| Crystal | Space group | Case | Theory | Remark | Substitution energy [eV] |
|---|---|---|---|---|---|
| BiMg3Pt12 | P4/mmm, tetragonal | Ni substituting for Pt (site 3 of 5), 1 in 24 | r²SCAN+rVV10 | doubtful: it includes the strain energy of another functional's geometry | 0.45 |
| CdIn2O4 | I41/amd | W substituting for Cd, 1 in 4 | r²SCAN+D3(BJ)-ATM | - | 3.06 |